{"compound": "gas-phase reaction BiF3 + NH3 → BiF2(NH2) + HF", "method": "transition-state theory on ωB97M(2)//PBE0-D3(BJ)", "remark": "not checked against measurements; the saddle lies below the separated products; the barrier from the reactants' complex may be much higher", "log10 of the rate per molecule in s⁻¹ under 100 Pa of the co-reactant (200 °C)": 1.2, "log10 of the rate per molecule in s⁻¹ under 100 Pa of the co-reactant (300 °C)": 1.6, "log10 of the rate per molecule in s⁻¹ under 100 Pa of the co-reactant (400 °C)": 1.8}
{"compound": "gas-phase reaction SiH3(NSi2H6) + NH3 → SiH2(NH2)(NSi2H6) + H2", "system": "NSi2H6: disilylamido", "method": "transition-state theory on ωB97M-V//PBE0-D3(BJ)", "remark": "not checked against measurements; the barrier from the reactants' complex may be much higher", "log10 of the rate per molecule in s⁻¹ under 100 Pa of the co-reactant (200 °C)": -13.6, "log10 of the rate per molecule in s⁻¹ under 100 Pa of the co-reactant (300 °C)": -10.9, "log10 of the rate per molecule in s⁻¹ under 100 Pa of the co-reactant (400 °C)": -8.9}
{"compound": "gas-phase reaction Zn(OMe)2 + HF → ZnF(OMe) + MeOH", "method": "transition-state theory on CCSD(T)//PBE0-D3(BJ)", "remark": "not checked against measurements; the saddle lies below the separated products; the reactants first form a complex; the barrier from the reactants' complex may be much higher; at the collision or kT/h limit", "log10 of the rate per molecule in s⁻¹ under 100 Pa of the co-reactant (300 °C)": 6.9}
{"compound": "gas-phase reaction SiPh(OMe)3 + HF → SiF(OMe)3 + C6H6", "method": "transition-state theory on ωB97M-V//PBE0-D3(BJ)", "remark": "not checked against measurements; the barrier from the reactants' complex may be much higher", "log10 of the rate per molecule in s⁻¹ under 100 Pa of the co-reactant (200 °C)": -11.3, "log10 of the rate per molecule in s⁻¹ under 100 Pa of the co-reactant (300 °C)": -9.0, "log10 of the rate per molecule in s⁻¹ under 100 Pa of the co-reactant (400 °C)": -7.3}
{"compound": "gas-phase reaction ScCp3 + HF → ScCp2F + CpH", "method": "transition-state theory on ωB97M-V//PBE0-D3(BJ)", "remark": "not checked against measurements; the reactants first form a complex; the barrier from the reactants' complex may be much higher; at the collision or kT/h limit", "log10 of the rate per molecule in s⁻¹ under 100 Pa of the co-reactant (400 °C)": 6.9}
{"compound": "gas-phase reaction Bi(NMe2)3 + H2O → Bi(NMe2)2(OH) + HNMe2", "method": "transition-state theory on r2SCAN-D4//PBE0-D3(BJ)", "remark": "not checked against measurements; the barrier from the reactants' complex may be much higher", "log10 of the rate per molecule in s⁻¹ under 100 Pa of the co-reactant (200 °C)": 3.9, "log10 of the rate per molecule in s⁻¹ under 100 Pa of the co-reactant (300 °C)": 3.7, "log10 of the rate per molecule in s⁻¹ under 100 Pa of the co-reactant (400 °C)": 3.5}
{"compound": "gas-phase reaction SiH3(NiPr2) + HF → SiH3F + HNiPr2", "method": "transition-state theory on ωB97M-V//PBE0-D3(BJ)", "remark": "not checked against measurements; the barrier from the reactants' complex may be much higher", "log10 of the rate per molecule in s⁻¹ under 100 Pa of the co-reactant (200 °C)": 0.9, "log10 of the rate per molecule in s⁻¹ under 100 Pa of the co-reactant (300 °C)": 1.1, "log10 of the rate per molecule in s⁻¹ under 100 Pa of the co-reactant (400 °C)": 1.2}
{"compound": "the gas-phase reaction TaI5 + HF → TaFI4 + HI", "method": "transition-state theory on ωB97M-V//PBE0-D3(BJ)", "remark": "not checked against measurements; the barrier from the reactants' complex may be much higher", "log10 of the rate per molecule in s⁻¹ under 100 Pa of the co-reactant (200 °C)": 2.2, "log10 of the rate per molecule in s⁻¹ under 100 Pa of the co-reactant (300 °C)": 2.4, "log10 of the rate per molecule in s⁻¹ under 100 Pa of the co-reactant (400 °C)": 2.5}
{"compound": "the gas-phase reaction Al(NMe2)3 + NH3 → Al(NH2)(NMe2)2 + HNMe2", "method": "transition-state theory on ωB97M-V//PBE0-D3(BJ)", "remark": "not checked against measurements; the saddle lies below the separated products; the reactants first form a complex; the barrier from the reactants' complex may be much higher", "log10 of the rate per molecule in s⁻¹ under 100 Pa of the co-reactant (200 °C)": 5.2, "log10 of the rate per molecule in s⁻¹ under 100 Pa of the co-reactant (300 °C)": 4.8, "log10 of the rate per molecule in s⁻¹ under 100 Pa of the co-reactant (400 °C)": 4.5}
{"compound": "gas-phase reaction VO(OiPr)3 + NH3 → VO(NH2)(OiPr)2 + iPrOH", "method": "transition-state theory on ωB97M-V//PBE0-D3(BJ)", "remark": "not checked against measurements; the barrier from the reactants' complex may be much higher", "log10 of the rate per molecule in s⁻¹ under 100 Pa of the co-reactant (200 °C)": -6.4, "log10 of the rate per molecule in s⁻¹ under 100 Pa of the co-reactant (300 °C)": -4.8, "log10 of the rate per molecule in s⁻¹ under 100 Pa of the co-reactant (400 °C)": -3.6}
{"compound": "gas-phase reaction Y(OtBu)3 + NH3 → Y(NH2)(OtBu)2 + tBuOH", "method": "transition-state theory on r2SCAN-D4//PBE0-D3(BJ)", "remark": "not checked against measurements; the saddle lies below the separated products; the reactants first form a complex; the barrier from the reactants' complex may be much higher", "log10 of the rate per molecule in s⁻¹ under 100 Pa of the co-reactant (200 °C)": -0.8, "log10 of the rate per molecule in s⁻¹ under 100 Pa of the co-reactant (300 °C)": 0.8, "log10 of the rate per molecule in s⁻¹ under 100 Pa of the co-reactant (400 °C)": 2.0}
{"compound": "gas-phase reaction Sn(OtBu)4 + NH3 → Sn(NH2)(OtBu)3 + tBuOH", "method": "transition-state theory on PBE0-D3(BJ)", "remark": "not checked against measurements; the saddle lies below the separated products; the barrier from the reactants' complex may be much higher", "log10 of the rate per molecule in s⁻¹ under 100 Pa of the co-reactant (200 °C)": -0.9, "log10 of the rate per molecule in s⁻¹ under 100 Pa of the co-reactant (300 °C)": -0.3, "log10 of the rate per molecule in s⁻¹ under 100 Pa of the co-reactant (400 °C)": 0.1}
{"compound": "the gas-phase reaction Zn(NEtMe)2 + H2O → Zn(NEtMe)(OH) + HNEtMe", "method": "transition-state theory on PBE0-D3(BJ)", "remark": "not checked against measurements; the saddle lies below the separated products; the reactants first form a complex; the barrier from the reactants' complex may be much higher", "log10 of the rate per molecule in s⁻¹ under 100 Pa of the co-reactant (200 °C)": 5.3, "log10 of the rate per molecule in s⁻¹ under 100 Pa of the co-reactant (300 °C)": 4.8, "log10 of the rate per molecule in s⁻¹ under 100 Pa of the co-reactant (400 °C)": 4.5}
{"compound": "gas-phase reaction TaF5 + H2S → TaF4(SH) + HF", "method": "transition-state theory on ωB97M(2)//PBE0-D3(BJ)", "remark": "not checked against measurements; the saddle lies below the separated products; the barrier from the reactants' complex may be much higher", "log10 of the rate per molecule in s⁻¹ under 100 Pa of the co-reactant (200 °C)": -1.5, "log10 of the rate per molecule in s⁻¹ under 100 Pa of the co-reactant (300 °C)": -0.8, "log10 of the rate per molecule in s⁻¹ under 100 Pa of the co-reactant (400 °C)": -0.2}
{"compound": "gas-phase reaction ReO3Me + HF → ReO3F + CH4", "method": "transition-state theory on CCSD(T)//PBE0-D3(BJ)", "remark": "not checked against measurements; the barrier from the reactants' complex may be much higher", "log10 of the rate per molecule in s⁻¹ under 100 Pa of the co-reactant (200 °C)": -12.8, "log10 of the rate per molecule in s⁻¹ under 100 Pa of the co-reactant (300 °C)": -10.1, "log10 of the rate per molecule in s⁻¹ under 100 Pa of the co-reactant (400 °C)": -8.2}
{"compound": "gas-phase reaction Ir(MeCp)(C2H4)2 + NH3 → Ir(NH2)(C2H4)2 + MeCpH", "method": "transition-state theory on ωB97M(2)//PBE0-D3(BJ)", "remark": "not checked against measurements; the saddle lies below the separated products; the barrier from the reactants' complex may be much higher", "log10 of the rate per molecule in s⁻¹ under 100 Pa of the co-reactant (200 °C)": -18.3, "log10 of the rate per molecule in s⁻¹ under 100 Pa of the co-reactant (300 °C)": -13.9, "log10 of the rate per molecule in s⁻¹ under 100 Pa of the co-reactant (400 °C)": -11.6}